Simulation summary

## Li3(O2)F in R-3m
rev-vdW-DF2 results
ρ_calc: 2.40 g/cm3
ΔE vs. competing phases: 22 meV atom⁻¹

## potassium cyanate (KOCN) in R3m, temperature: 300
Boltzmann equation in the hybrid HSE06 results
average phonon broadening relative to mode frequency at 300 K from the BTE with the HSE06 hybrid functional: 55.74 %